First-principles data

Ni1 Pd8 Pt3 [P1, triclinic]; r²SCAN (remark: doubtful: the cell and its end members may not have kept one structure); mixing energy relative to Pd2Ni and Pd2Pt in the C2/m structure: 22.91 meV atom⁻¹
Ni1 Pd4 Pt1 [P1, triclinic]; HSE (remark: doubtful: it includes the strain energy of another functional's geometry); mixing energy relative to Pd2Ni and Pd2Pt in the C2/m structure: -42.87 meV atom⁻¹